Relaxed structures from a DFT study of C on Mg's site in MgZnSe2 (P-4m2)

They can include metastable forms and reference structures, such as a clean host or a free molecule. Learned potentials proposed many of the starting structures, and made any amorphous part.

A periodic cell (CMg11Se24Zn12, charge -1, net moment 3 μB), relaxed in DD-RSH-CAM:
48
Lattice="-4.0806 -8.1612 -5.8158 4.0806 -8.1612 5.8158 -8.1612 4.0806 5.8158" pbc="T T T"
Zn -6.076 -6.08 -2.974
Zn -2.208 -6.067 -2.997
Se -2.083 -12.231 -1.485
Se -6.197 -8.103 -1.481
Se -2.062 -8.087 -1.509
Se -6.192 -4.064 -1.511
Se -2.114 -4.044 -1.535
Se -10.807 -4.8 -0.986
Mg -8.336 -3.976 -0.115
Mg -4.125 -12.197 0.038
Mg -0.058 -8.151 0.044
Mg -4.114 -8.102 -0.028
Mg -0.08 -4.102 -0.048
Mg -4.141 -4.042 -0.019
Mg -0.044 -12.353 0.077
Mg -8.216 -8.142 0.077
Se -0.072 -14.498 1.4
Se -0.048 -10.217 1.503
Se -4.097 -10.118 1.473
Se -4.127 -6.07 1.512
Se -0.036 -6.091 1.55
Se -8.196 -6.021 1.483
Se -8.238 -2.022 1.525
Se -4.157 -2 1.493
Se -0.055 -2.201 1.702
Zn -2.078 -10.184 2.906
Zn -2.098 -6.121 2.924
Zn -6.184 -6.018 2.908
Zn -6.204 -2.093 2.895
Zn -6.088 -10.052 2.986
Zn 1.971 -10.073 2.962
Zn 2.019 -6.202 3.003
Zn -10.146 -6.077 2.978
Zn -2.208 -1.985 2.989
C -5.824 -11.455 4.348
Se -2.101 -8.141 4.328
Se -6.212 -7.99 4.329
Se -2.095 -4.06 4.333
Se 2.099 -8.152 4.423
Se -6.155 -4.047 4.374
Se -6.154 -0.137 4.355
Mg -4.171 -8.16 5.808
Mg 0.01 -8.098 5.778
Mg -4.114 -4.053 5.899
Se -4.139 -6.134 7.333
Se -0.074 -6.079 7.363
Se -4.086 -2.014 7.402
Zn -2.107 -6.273 8.743

A periodic cell (CMg11Se24Zn12, charge -1, net moment 1 μB), relaxed in DD-RSH-CAM with forces of up to 0.10 eV/Å left:
48
Lattice="-4.0806 -8.1612 -5.8158 4.0806 -8.1612 5.8158 -8.1612 4.0806 5.8158" pbc="T T T"
Zn -2.187 -10.202 -2.917
Zn -6.052 -6.109 -2.938
Zn -2.221 -6.073 -2.926
Se -2.07 -12.232 -1.478
Se -6.197 -8.134 -1.483
Se -2.08 -8.131 -1.51
Se -6.204 -4.062 -1.499
Se -2.099 -4.055 -1.473
Mg -0.076 -8.156 0.02
Mg -4.122 -8.107 -0.027
Mg -4.151 -4.032 0.009
Mg -8.272 -3.946 -0.02
Mg -0.063 -12.31 0.094
Mg -8.196 -8.118 0.068
Mg -0.109 -4.035 0.117
Se -0.05 -14.417 1.425
Se -0.037 -10.195 1.524
Se -4.088 -10.143 1.481
Se -4.136 -6.084 1.522
Se -0.033 -6.133 1.546
Se -8.249 -6.024 1.504
Se -4.147 -1.999 1.534
Se -0.086 -1.963 1.507
Se -8.243 -1.973 1.558
Zn -2.068 -10.175 2.921
Zn -6.079 -10.078 2.948
Zn -6.205 -6.053 2.897
Zn -2.084 -6.11 2.93
Zn -6.184 -2.057 2.922
Zn -2.052 -2.022 2.906
Zn 1.941 -10.1 3.028
Zn 1.999 -6.188 3.015
C -5.799 -11.597 4.285
Se -6.206 -8.05 4.336
Se -2.109 -4.067 4.339
Se -2.065 -8.143 4.351
Se 2.167 -8.144 4.425
Se -6.167 -4.056 4.357
Se -6.193 -0.06 4.391
Se -6.747 -12.94 4.801
Mg -4.149 -8.143 5.803
Mg 0.072 -8.134 5.787
Mg -0.044 -4.046 5.814
Mg -4.117 -4.023 5.866
Se -4.189 -6.108 7.324
Se -0.04 -6.088 7.349
Se -4.09 -2.004 7.395
Zn -2.123 -6.437 8.539
